Task: estimate the SCAN result for a neutral Ce vacancy in CeOsSi3 (space group I4mm) (25-atom cell, from the pure elements) (remark: doubtful: it includes the strain energy of another functional's geometry).
Answer: energy of formation 5.1 eV

Task: estimate the hybrid DFT (HSE06) result for TiS2 (space group No. 141).
Answer: calculated maximum bandgap in the neighbourhood of the Fermi energy 0.229 eV and calculated HOMO-LUMO gap 0.229 eV
In experiments on TiS2 (C6, P-3m1), the optical gap is 0.7 eV (298 K, Ti1+xS2, x near 0).

Q: What does DFT-PBEsol give for Nb48Te15Br (space group Pm-3)?
A: The average DOS within approximately ±0.4 eV of the Fermi level is 0.537 states/eV per atom.

Q: What does WC give for the (100) Fe4ZnGa surface (space group No. 12) (14.0 Å slab)?
A: The work function Φ is 3.9 eV.